Simulation summary

## triclinic Au3AgO4 in P-1, P-1 order with 46% unlike pairs
DFT (LDA) results
density of states within about 0.4 eV of the Fermi energy: 0.274 states/eV per atom